Simulation summary

Compound, System, Method, on-site magnetic moment of the solute [μB], Total magnetization change on defect formation [μB]
α-Co, "vacancy adjacent to substitutional vanadium, in the lowest form on its migration path", DFT-PBEsol, -1.1, -6.6